Calculated properties

[r2SCAN + T-matrix and Boltzmann transport] wurtzite ZnO, Ru(Zn) defect, charge +2, no free-carrier scattering, 1e20 defects/cm³ (remark: this method missed its lab check on dopants that give free carriers; the defect's scattering is probably a little low): average phonon-defect scattering rate at 1.5 THz = 71 ns⁻¹, average phonon-defect scattering rate at 2 THz = 45 ns⁻¹, average phonon-defect scattering rate at 3 THz = 67 ns⁻¹, average phonon-defect scattering rate at 4 THz = 62 ns⁻¹
[r2SCAN + T-matrix and Boltzmann transport] 4H-SiC (No. 186), La(C) defect, 4H polytype, hexagonal (h) C site, charge +2, 1 unpaired electron, La relaxed off the site, no free-carrier scattering, 1e20 defects/cm³ (remark: this method missed its lab check on dopants that give free carriers; the defect's scattering is probably a little low; leaves out scattering by the defect's spin or reorientation): average phonon-defect scattering rate at 2 THz = 4.2 ns⁻¹, average phonon-defect scattering rate at 3 THz = 350 ns⁻¹, average phonon-defect scattering rate at 4 THz = 320 ns⁻¹, average phonon-defect scattering rate at 6 THz = 77 ns⁻¹, average phonon-defect scattering rate at 8 THz = 190 ns⁻¹, average phonon-defect scattering rate at 12 THz = 200 ns⁻¹
[r2SCAN + T-matrix and Boltzmann transport] C (No. 227), Ti(C) defect, charge -1, 1 unpaired electron, no free-carrier scattering, 1e20 defects/cm³ (remark: this method missed its lab check on dopants that give free carriers; leaves out scattering by the defect's spin or reorientation; rough, as its electronic state depends on the k-points): average phonon-defect scattering rate at 4 THz = 7.5 ns⁻¹, average phonon-defect scattering rate at 6 THz = 340 ns⁻¹, average phonon-defect scattering rate at 8 THz = 65 ns⁻¹, average phonon-defect scattering rate at 12 THz = 110 ns⁻¹, average phonon-defect scattering rate at 16 THz = 210 ns⁻¹, average phonon-defect scattering rate at 24 THz = 120 ns⁻¹
[PBEsol (partly with r2SCAN force constants) + T-matrix and Boltzmann transport] corundum-type Ga2O3, La(Ga) defect, neutral, La relaxed off the site, 1e20 defects/cm³ (remark: the same calculation in r2SCAN missed its lab check; the change in the bonds probably reaches beyond the atoms calculated): average phonon-defect scattering rate at 1.5 THz = 1.8 ns⁻¹, average phonon-defect scattering rate at 2 THz = 10 ns⁻¹, average phonon-defect scattering rate at 3 THz = 110 ns⁻¹, average phonon-defect scattering rate at 4 THz = 89 ns⁻¹, average phonon-defect scattering rate at 6 THz = 85 ns⁻¹, average phonon-defect scattering rate at 8 THz = 160 ns⁻¹
[HSE06 (partly with r2SCAN force constants) + T-matrix and Boltzmann transport] ZnInGaO4 (R3m), W on In's site, ordered model, charge +2, 1 unpaired electron, no free-carrier scattering, 1e20 defects/cm³ (remark: the same calculation in r2SCAN missed its lab check on dopants that give free carriers; the defect's scattering is probably a little low; leaves out scattering by the defect's spin or reorientation; the change in the bonds probably reaches beyond the atoms calculated; the real, disordered material conducts heat much less well): average phonon-defect scattering rate at 0.5 THz = 0.030 ns⁻¹, average phonon-defect scattering rate at 1 THz = 0.50 ns⁻¹, average phonon-defect scattering rate at 1.5 THz = 3.6 ns⁻¹, average phonon-defect scattering rate at 2 THz = 36 ns⁻¹, average phonon-defect scattering rate at 3 THz = 67 ns⁻¹, average phonon-defect scattering rate at 4 THz = 100 ns⁻¹